DFT results

Task: estimate the revM06 result for GeSb4S7 in P21/m.
Answer: calculated largest eigenvalue gap in the neighborhood of the Fermi level 2.998 eV and calculated HOMO-LUMO energy gap ΔEHL 2.998 eV